Calculated properties

Crystal, Symmetry, Case, Method, Remark, Result
β-N4Si3, "P63/m, No. 176", "oxygen at an interstitial site, charge +1, spin 1/2, about C1 symmetry, nucleus: N with 3 Si at 1.75 Å, 2.72 Å from the atom with the most spin", PBEsol on HSE06 geometries, -, isotropic ¹⁴N hyperfine coupling a 5.76 MHz; axial ¹⁴N hyperfine coupling b (A∥ = a + 2b) 4.45 MHz; quadrupole coupling eQVzz/h of ¹⁴N -1.53 MHz; net spin on the atom (in its Voronoi cell) 0.083 electrons
AlN, -, "defect pair of boron substituting for aluminum and the aluminum vacancy, charge -2, spin 1/2, about C1 symmetry, nucleus: N with 1 B at 1.59 Å and 2 Al at 1.94 to 1.95 Å, with the most spin", r2SCAN on HSE06 geometries, in a test radical the isotropic part was over 25% off the all-electron value, isotropic ¹⁴N hyperfine coupling a 54.2 MHz; axial ¹⁴N hyperfine coupling b (A∥ = a + 2b) 37.7 MHz
GaN, -, "defect pair of boron substituting for gallium and the gallium vacancy, charge -2, spin 1/2, about C1 symmetry, nucleus: N with 1 B at 1.66 Å and 3 Ga at 1.99 to 2.00 Å, 2.5 Å from the atom with the most spin", r2SCAN on HSE06 geometries, in a test radical the isotropic part was over 25% off the all-electron value, isotropic ¹⁴N hyperfine coupling a 18.3 MHz; axial ¹⁴N hyperfine coupling b (A∥ = a + 2b) 3.86 MHz